DFT results

Q: What does r2SCAN+D3 give for CaGd2Te2S2 (space group R-3m)?
A: The total magnetic moment per atom is 0.00 μ_B/atom.

Task: estimate the vdW-DF3-opt2 result for Hg2TiI6 (space group R-3).
Answer: total magnetic moment per atom 0.00 μ_B/atom

Q: What does r2SCAN+rVV10 give for La5Te3 (space group P63/mcm)?
A: The total magnetic moment per atom is 0.00 μ_B/atom.

Q: What does GGA-PBE give for Si (space group R-3)?
A: The total magnetic moment per atom is 0.00 μ_B/atom.

Task: estimate the r²SCAN result for Rh4CuAl3 (space group Pmmm).
Answer: total magnetic moment per atom 0.00 μ_B/atom

Q: What does r2SCAN+rVV10 give for LiAuCl2 (space group P63/mmc)?
A: The total magnetic moment per atom is 0.00 μ_B/atom.

Task: estimate the r²SCAN result for PuAsSe (space group P4/nmm).
Answer: total magnetic moment per atom 0.00 μ_B/atom

Q: What does r2SCAN+U give for Ba3FeSbO7 (space group I4mm)?
A: The total magnetic moment per atom is 0.00 μ_B/atom.

Task: estimate the r2SCAN+rVV10 result for Bi4As2Te3 (space group P-3m1).
Answer: total magnetic moment per atom 0.00 μ_B/atom

Q: What does r2SCAN+D4 give for IrTeBr (space group P63mc)?
A: The total magnetic moment per atom is 0.00 μ_B/atom.

Q: What does r²SCAN give for polar orthorhombic hafnium oxide (space group Pca21)?
A: The total magnetic moment per atom is 0.00 μ_B/atom.

Task: estimate the r2SCAN+U result for CsFeMoF6 (space group C2).
Answer: total magnetic moment per atom 0.00 μ_B/atom

Task: estimate the GGA-PBE result for RbMnCrF6 (space group F-43m).
Answer: total magnetic moment per atom 0.89 μ_B/atom

Q: What does vdW-DF3-opt2 give for diphosphorus triselenide (P2Se3) (space group Cm)?
A: The total magnetic moment per atom is 0.00 μ_B/atom.

Q: What does GGA-PBE give for H3B7O9 (space group R3)?
A: The total magnetic moment per atom is 0.00 μ_B/atom.

Q: What does r²SCAN give for tantalum dinitride (TaN2) (space group P21/c)?
A: The total magnetic moment per atom is 0.00 μ_B/atom.

Task: estimate the r²SCAN result for LiIrS2 (space group P-3m1).
Answer: total magnetic moment per atom 0.00 μ_B/atom

Task: estimate the r²SCAN result for Hf2WN2 (space group I4/mmm).
Answer: total magnetic moment per atom 0.00 μ_B/atom

Task: estimate the r2SCAN+rVV10 result for Rb2CuMoCl6 (space group P-6m2).
Answer: total magnetic moment per atom 0.00 μ_B/atom

Q: What does GGA-PBE give for K4LiBO4 (space group I222)?
A: The total magnetic moment per atom is 0.00 μ_B/atom.

Q: What does r²SCAN give for TlGaMo2O8 (space group P-3m1)?
A: The total magnetic moment per atom is 0.00 μ_B/atom.

Q: What does r2SCAN+U+rVV10 give for manganese(II) chloride (MnCl2) (space group P42/mnm)?
A: The total magnetic moment per atom is 0.00 μ_B/atom.

Task: estimate the r²SCAN result for Sc8Ni2Ru3Rh3 (space group Pm-3m).
Answer: total magnetic moment per atom 0.01 μ_B/atom

Task: estimate the r²SCAN result for Mn6PtGa (space group P4/mmm).
Answer: total magnetic moment per atom 0.94 μ_B/atom

Task: estimate the r²SCAN result for WOsB2 (space group Pmc21).
Answer: total magnetic moment per atom 0.00 μ_B/atom

Q: What does r²SCAN give for GdNi2P2 (space group I4/mmm)?
A: The total magnetic moment per atom is 0.00 μ_B/atom.

Q: What does GGA-PBE give for InSb2S4Cl (space group C2/m)?
A: The total magnetic moment per atom is 0.00 μ_B/atom.

Q: What does GGA-PBE give for rock-salt neptunium bismuthide?
A: The total magnetic moment per atom is 2.00 μ_B/atom.

Q: What does r2SCAN+rVV10 give for iron selenide (FeSe) (space group I-4m2) (remark: the magnetic order is undecided)?
A: The total magnetic moment per atom is 0.00 μ_B/atom.

Task: estimate the r2SCAN+rVV10 result for NaRhZn2P (space group P4/nmm).
Answer: total magnetic moment per atom 0.00 μ_B/atom

Task: estimate the r2SCAN+rVV10 result for KNiAsO4 (space group R-3).
Answer: total magnetic moment per atom 0.00 μ_B/atom

Q: What does r²SCAN give for TlBa2CuO5 (space group P4/mmm)?
A: The total magnetic moment per atom is 0.04 μ_B/atom.